Computed values

[DFT (r2SCAN)] La2AuSi2 (C2/m, no. 12): computed bandgap energy = 0.0 eV
[DFT (r2SCAN)] Co2Ni5Pt (Pbam, no. 55): computed bandgap energy = 0.0 eV
[hybrid DFT (HSE06)] Cs3TlAu6S5 (P31m, no. 157): computed bandgap energy = 3.0 eV
[hybrid DFT (HSE06)] Cs2KPbF8 (P2/m, no. 10): computed bandgap energy = 4.1 eV
[hybrid DFT (HSE06)] PmYCl3 (C2/m, no. 12) (remark: 4f levels left out): computed bandgap energy = 1.1 eV
[hybrid DFT (HSE06)] Rb2SeI2Cl4 (I4/m, no. 87): computed bandgap energy = 2.0 eV
[DFT (r2SCAN)] Sc2MoC2 (C2/c, no. 15): computed bandgap energy = 0.0 eV
[hybrid DFT (HSE06)] ZnPd2PtO6 (Cmmm, no. 65): computed bandgap energy = 0.2 eV
[DFT (r2SCAN)] CrRh3Se4 (P-43m): computed bandgap energy = 0.0 eV
[hybrid DFT (HSE06)] ordered W0.25Mo0.75S2 (P-6m2, no. 187): computed bandgap energy = 1.4 eV
[r²SCAN+rVV10] Pb2Sn3Se6 (C2/m, no. 12): computed bandgap energy = 0.0 eV
[hybrid DFT (HSE06)] Ni4PdPt5 (Pmmm, no. 47): computed bandgap energy = 0.0 eV
[hybrid DFT (HSE06)] Tl3UGe2Te6 (C2/m, no. 12): computed bandgap energy = 0.5 eV
[hybrid DFT (HSE06)] Tl2Mn2AsS6 (C2/m, no. 12): computed bandgap energy = 0.0 eV
[DFT (r2SCAN)] K2LiReO4 (I-4, no. 82): computed bandgap energy = 1.9 eV
[hybrid DFT (HSE06)] 2H-cesium nickel fluoride: computed bandgap energy = 6.2 eV
[hybrid DFT (HSE06)] BaPuBr6 (R-3, no. 148): computed bandgap energy = 2.1 eV
[hybrid DFT (HSE06)] Rb2Y2UTe6 (C2/m): computed bandgap energy = 1.9 eV
[DFT (r2SCAN)] Y2PdCu3 (Pmm2, no. 25): computed bandgap energy = 0.0 eV
[hybrid DFT (HSE06)] Tl3MgNi2F9 (P-3m1, no. 164): computed bandgap energy = 4.7 eV
[hybrid DFT (HSE06)] Ti3O5(SeO3) (P1, no. 1): computed bandgap energy = 3.9 eV
[hybrid DFT (HSE06)] PdSnSe4 (C2/m, no. 12): computed bandgap energy = 0.4 eV
[hybrid DFT (HSE06)] cadmium diarsenide (P21/c, no. 14): computed bandgap energy = 0.6 eV; vs expt.: CdAs2 (tetragonal, I4122): band gap 1.0 eV
[r²SCAN+U] ZnFeO3 (P-1, no. 2): computed bandgap energy = 0.8 eV
[DFT (r2SCAN)] Y4C2Te (Cmcm, no. 63): computed bandgap energy = 0.0 eV
[hybrid DFT (HSE06)] NaFe3O5 (Pnnm, no. 58): computed bandgap energy = 2.3 eV
[DFT (r2SCAN)] Co5ZnAl2B2 (P4/mbm, no. 127): computed bandgap energy = 0.0 eV
[hybrid DFT (HSE06)] Ba2BiFeO6 (Fm-3m, no. 225): computed bandgap energy = 1.1 eV
[hybrid DFT (HSE06)] Ca3Co2H12 (P-3m1): computed bandgap energy = 4.3 eV
[hybrid DFT (HSE06)] BaCaSiO4 (P21/m, no. 11): computed bandgap energy = 6.2 eV
[hybrid DFT (HSE06)] Pb4SnTeS4 (R3m, no. 160): computed bandgap energy = 0.6 eV
[hybrid DFT (HSE06)] HgZn2O3 (Fdd2, no. 43): computed bandgap energy = 0.9 eV